Simulation summary

- Ca5Si2N6 in C2/c: r²SCAN magnetic moment 0.00 μB/atom